{"compound": "monoclinic NaNbOCl4", "space_group": "C2", "method": "r2SCAN+rVV10", "formation energy [eV/atom]": -2.01}